First-principles data

At the HSE level, interstitial Mg in beta-Si3N4 (P63/m) (remark: further charges may be stable) shows a transition level above valence band (+2/+1) of 4.17 eV, a transition level below conduction band (+2/+1) of 1.60 eV, a transition level above valence band (+1/0) of 4.75 eV and a transition level below conduction band (+1/0) of 1.01 eV.
At the CCSD(T) embedded in RPA+ level, Sc diffusion via vacancies in Sc₂O₃ (bixbyite, charge state -3) (remark: not checked against measurements) shows a migration barrier (one hop, over the second shortest distance, 3.26 Å) of 2.89 eV.